Simulation summary

InAl3BAs5 [No. 160]
functional: mBEEF
formation energy per atom: -0.31 eV atom⁻¹

rubidium hexafluorobromate(V) (RbBrF6) [No. 166]
functional: r²SCAN
formation energy per atom: -1.59 eV atom⁻¹